Within DFT-PBEsol, the (100) surface of Ni2InSn2 (Pmmn) (4.4 Å film) is found to have a density of states within about 0.2 eV of the Fermi level of 0.677 states/eV per atom.
Within SevenNet-l3i5 (machine-learned potential), a neutral Li interstitial (Li_i) in orthorhombic In4AlP4Sb (Imm2) (30-atom cell, from the pure elements) is found to have a formation energy of -0.54 eV.
Within DFT-HSE06, Sb substituting for S (next to 5 Pb and 1 Sr) in SrPb3S4 (Cmmm) (1 in 16) (remark: doubtful: it includes the strain energy of another functional's geometry) is found to have a substitution energy of 2.63 eV.
Neutral antisite Cu on the Sc sublattice (CuSc) (10-fold site) in monoclinic Sc2CuGa2 (C2/m) (30-atom cell, from the pure elements) was studied in DFT-r2SCAN, where its formation energy equals 1.97 eV.
the cubic Ba2MgH6 (111) surface (Fm-3m) (18.4 Å film) was studied in DFT-r2SCAN, where its surface energy equals 0.32 J/m2.
tetragonal YCu2Ga2 (I4/mmm) was studied in DFT-PBEsol, where its density of states within about 0.4 eV of the Fermi level equals 0.481 states/eV per atom.
Within HSE12s, the trigonal V2Ru (11-20) surface (P-3m1) (10.3 Å film) (remark: doubtful: it includes the strain energy of another functional's geometry) is found to have a surface energy of 3.15 J/m2.
Within rev-vdW-DF2, triclinic AuCoF6 (P-1) is found to have a volume of 13.5 Å³/atom.
Within r²SCAN+SOC, the (010) surface of TiTaAl4 (Cmcm) (18.2 Å film) is found to have a surface energy of 1.88 J/m2.
Within DFT-r2SCAN, a neutral Sc-site vacancy (VSc) in hexagonal Sc3Ir2In3 (P-62m) (24-atom cell) is found to have a mean outward shift of the defect site's first shell of neighbours of -0.045 Å and a largest shift of a host atom of 0.191 Å.
the tetragonal Zr4NiP (101) surface (P4/mcc) (6.1 Å film) was studied in DFT-HSE06 (remark: doubtful: it includes the strain energy of another functional's geometry), where its surface energy equals 1.83 J/m2.
Within DFT-r2SCAN, the tetragonal Hf2TaAu (110) surface (P4/mmm) (7.1 Å film) is found to have a surface energy of 2.00 J/m2.
Within DFT-PBEsol, a Nb atom occupying a Ta lattice site (NbTa) in tetragonal Ta4CuTe4Se4 (I-4m2) (1 in 8) is found to have a density of states within about 0.4 eV of the Fermi level of 0.628 states/eV per atom.
the rhombohedral KNCO (11-20) surface (R3m) (10.4 Å film) was studied in DFT-HSE06, where its calculated band gap equals 5.46 eV.
the tetragonal Y4Ru3Ni (100) surface (I4/mmm) (4.7 Å film) was studied in HISS, where its work function equals 2.75 eV.
Within DFT-HSE06, the (101) surface of Ti5Sb3 (I4/mcm) (12.0 Å film) is found to have a density of states within about 0.2 eV of the Fermi level of 0.529 states/eV per atom.